Simulation summary

Formula & Symmetry & measured & Method & Remark & Result \\
\hline
CuS2 & P2/m & - & the RPA on formation and cohesion (on r2SCAN's orbitals) & - & ΔEf^RPA -0.12 eV per atom; atomisation energy per atom within the random phase approximation (RPA) 3.03 eV per atom \\
TiCuSi & #62 & - & the RPA on formation and cohesion (on r2SCAN's orbitals) & from hcp Ti & ΔEf^RPA -0.49 eV per atom \\
WO2 & #194 & WO2 (monoclinic, P21/c): formation enthalpy = -589.5 kJ/mol, or -2.037 eV/atom (298 K), cohesive energy = 6.6854 eV per atom (0 K) & the RPA on formation and cohesion (on r2SCAN's orbitals) & - & ΔEf^RPA -1.94 eV per atom; atomisation energy per atom within the random phase approximation (RPA) 6.38 eV per atom \\
Mg3B6C8 & #15 & - & the RPA on formation and cohesion (on r2SCAN's orbitals) & - & ΔEf^RPA -0.19 eV per atom; atomisation energy per atom within the random phase approximation (RPA) 5.75 eV per atom \\
LaRh3B2 & P6/mmm & - & the RPA on formation and cohesion (on r2SCAN's orbitals) & - & ΔEf^RPA -0.64 eV per atom \\
Ca2Sc2O5 & #63 & - & the RPA on formation and cohesion (on r2SCAN's orbitals) & - & ΔEf^RPA -3.56 eV per atom; atomisation energy per atom within the random phase approximation (RPA) 6.15 eV per atom \\
BeB2C2 & #59 & - & the RPA on formation and cohesion (on r2SCAN's orbitals) & - & ΔEf^RPA -0.19 eV per atom; atomisation energy per atom within the random phase approximation (RPA) 5.90 eV per atom \\
SbO(PO4) & #15 & - & the RPA on formation and cohesion (on r2SCAN's orbitals) & - & ΔEf^RPA -1.91 eV per atom; atomisation energy per atom within the random phase approximation (RPA) 4.54 eV per atom \\
LaYIn4 & #38 & - & the RPA on formation and cohesion (on r2SCAN's orbitals) & from fcc In & ΔEf^RPA -0.53 eV per atom \\
SrBr2 & #136 & SrBr2 (P4/n): formation enthalpy = -716 kJ/mol (298 K), cohesive energy = 263.6 kcal/mol & the RPA on formation and cohesion (on r2SCAN's orbitals) & - & ΔEf^RPA -2.41 eV per atom; atomisation energy per atom within the random phase approximation (RPA) 3.69 eV per atom \\
SiB12C2 & #8 & - & the RPA on formation and cohesion (on r2SCAN's orbitals) & - & ΔEf^RPA -0.07 eV per atom; atomisation energy per atom within the random phase approximation (RPA) 5.79 eV per atom \\
Si3BC3S & #164 & - & the RPA on formation and cohesion (on r2SCAN's orbitals) & - & ΔEf^RPA -0.37 eV per atom; atomisation energy per atom within the random phase approximation (RPA) 5.75 eV per atom \\
FeCo2Al8 & Immm & - & the RPA on formation and cohesion (on r2SCAN's orbitals) & from ferromagnetic hcp Co & ΔEf^RPA -0.30 eV per atom \\
CaBr2F8 & #124 & - & the RPA on formation and cohesion (on r2SCAN's orbitals) & - & ΔEf^RPA -1.70 eV per atom; atomisation energy per atom within the random phase approximation (RPA) 2.58 eV per atom \\
BaTe & #63 & BaTe (Fm-3m): formation enthalpy = -269.6 kJ/mol, cohesive energy = 707 kJ/mol, or 3.66 eV per atom (heats of formation) & the RPA on formation and cohesion (on r2SCAN's orbitals) & - & ΔEf^RPA -1.98 eV per atom; atomisation energy per atom within the random phase approximation (RPA) 3.99 eV per atom \\
CoC & P63/mmc & - & the RPA on formation and cohesion (on r2SCAN's orbitals) & from ferromagnetic hcp Co & ΔEf^RPA 0.69 eV per atom \\
RhTaO4 & #109 & - & the RPA on formation and cohesion (on r2SCAN's orbitals) & - & ΔEf^RPA -2.10 eV per atom; atomisation energy per atom within the random phase approximation (RPA) 6.03 eV per atom \\
AlPO4 & #4 & AlPO4 (phase not stated): formation enthalpy = -2.9949 eV/atom (single crystal, 298 K) & the RPA on formation and cohesion (on r2SCAN's orbitals) & - & ΔEf^RPA -2.86 eV per atom; atomisation energy per atom within the random phase approximation (RPA) 5.59 eV per atom \\
NiPdSi & P4/nmm & - & the RPA on formation and cohesion (on r2SCAN's orbitals) & - & ΔEf^RPA -0.59 eV per atom; atomisation energy per atom within the random phase approximation (RPA) 4.69 eV per atom \\
RbCaScS3 & #11 & - & the RPA on formation and cohesion (on r2SCAN's orbitals) & - & ΔEf^RPA -2.12 eV per atom \\
Sr2TiO3 & Immm & - & the RPA on formation and cohesion (on r2SCAN's orbitals) & from hcp Ti & ΔEf^RPA -2.92 eV per atom \\
Na2TeI6 & P312 & - & the RPA on formation and cohesion (on r2SCAN's orbitals) & - & ΔEf^RPA -0.71 eV per atom; atomisation energy per atom within the random phase approximation (RPA) 1.97 eV per atom \\
Mn6AlSi & P4/mmm & - & the RPA on formation and cohesion (on r2SCAN's orbitals) & from α-Mn & ΔEf^RPA -0.23 eV per atom \\
dolomite CaMg(CO3)2 & R-3 & formation enthalpy = -2326.3 kJ/mol (298.15 K) & the RPA on formation and cohesion (on r2SCAN's orbitals) & - & ΔEf^RPA -2.35 eV per atom; atomisation energy per atom within the random phase approximation (RPA) 5.53 eV per atom \\